Simulation summary

r2SCAN meta-GGA gives Ag₅Zn₄Ga₂ (space group C2/m) a Bader partial charge averaged over Ag sites of -0.20 e, a Bader partial charge averaged over Zn sites of 0.22 e and a Bader partial charge averaged over Ga sites of 0.06 e.
r²SCAN+rVV10 gives KCeSiS₄ (space group P2₁) a 3p orbital population per S atom (occupied states) of 4.7 and a centroid of the occupied S 3p PDOS (E_VBM = 0) of -3.28 eV.
r²SCAN+rVV10 predicts that Ba3As4 (space group Fdd2) has a Bader partial charge averaged over Ba sites of 1.32 e and a Bader partial charge averaged over As sites of -0.99 e.
r2SCAN meta-GGA gives TaNb₂Pd (space group Cmmm) a 5d orbital population per Ta atom (occupied states) of 4.0, a band center ε_5d − E_F of occupied Ta states of -1.74 eV, a 4d orbital population per Nb atom (occupied states) of 4.2, a band center ε_4d − E_F of occupied Nb states of -1.92 eV, a 4d orbital population per Pd atom (occupied states) of 9.2 and a band center ε_4d − E_F of occupied Pd states of -3.44 eV.